DFT results

Compound & Theory & Shortest nearest-neighbour distance across the interface [angstrom] & Interface dipole [eV] \\
\hline
Pm-3m RuAl(110) on F-43m BN(110) & r²SCAN+rVV10 & 2.11 & -0.636 \\
TiB2(0001) on an AlN(0001)A substrate & r²SCAN+rVV10 & 1.95 & -0.389 \\
PdCu3(100) on a cubic CuI(100) substrate, lattice match 2 & r²SCAN+rVV10 & 2.43 & -0.934 \\
P21/m Ta2Se3(10-1) on Fm-3m K2Te(110) & r²SCAN+rVV10 & 3.16 & 0.911 \\
TaSi2(0001) on a CaO(100) substrate & r²SCAN+rVV10 & 2.06 & 2.93 \\
Au(100) on a CaHBr(001) substrate & r²SCAN+rVV10 & 3.14 & 0.643 \\
ZrAl3(001) on a tetragonal BaTiO3(100) substrate & r²SCAN+rVV10 & 1.89 & -0.0734 \\
Fm-3m Co2MnSn(100) on Fm-3m CaSe(100) & r²SCAN+rVV10 & 2.63 & 1.42 \\